First-principles data

Ca3Ga2N4 [C2/c, monoclinic]; r²SCAN with HSE06 band edges; p type limit above valence band: 0.37 eV; n type limit below conduction band: 0.73 eV
wurtzite InN, (11-20) facet, outermost layer InN, subsurface InN; r2SCAN meta-GGA; surface energy: 1.53 J/m2
alpha-quartz SiO2 [P3221], C on Si's site; r2SCAN meta-GGA (remark: some electrons of C_Si(-2) may be the host's own; the host may rearrange around C_Si(-2)); metastable transition level above valence band (-1/-2): 6.46 eV
Ruddlesden–Popper BaLa2In2O7, single Ba ↔ La site swap, charge: 0; r2SCAN meta-GGA; energy to exchange two nearby atoms: 0.99 eV
Ag6Te2Se [C2/c, monoclinic]; r²SCAN+rVV10; exfoliation energy: 25.5 meV/Å²; exfoliation energy: 83 meV/atom; exfoliation energy from a better stacking: 26.9 meV/Å²
ceria (CeO2) [Fm-3m, cubic], interstitial ruthenium atom (Ru_i); r²SCAN with HSE06 band edges (remark: further charges may be stable); emission width at 300 K (hole capture at charge +3): 0.61 eV
hexagonal BN, vacancy–nitrogen complex (Va_B–N_B); HSE06 hybrid DFT (remark: N_B–v_B(+2) may not be converged; N_B(+2) may not be converged; v_B can rearrange into a lower defect); binding energy (positive if they attract) (N_B(+2) + v_B(0) → N_B–v_B(+2)): 3.87 eV
LaNiSi [I41md, tetragonal], (101) facet, outermost layer La, subsurface Ni; r2SCAN meta-GGA; work function: 2.48 eV